r2SCAN+rVV10 run on Cs3Au3Bi2 [R-3m] finished: field gradient Vzz (Au) = -40.5 ×10²¹ V/m², field gradient's asymmetry (Au) = 0.20, quadrupole coupling size (Au) = 536 MHz, highest NQR line (Au) = 270 MHz
DD-RSH-CAM run on Ag2O3 [Fdd2], O vacancy, 16b (0.02, 0.33, 0.12) finished: transition level above valence band (+2/+1) = 0.89 eV, transition level below conduction band (+2/+1) = 1.04 eV
r²SCAN run on Ba2AlGe [P2_1/m] finished: quadrupole coupling size (Ge) = 15.1 MHz, highest NQR line (Ge) = 2.44 MHz
r²SCAN run on BaCa2IrO5 [Immm] finished: shear modulus = 72.9 GPa, Young's modulus = 186 GPa, Poisson ratio = 0.27, hydrostatic bulk modulus = 136 GPa, universal anisotropy index = 0.75, bulk over shear modulus = 1.88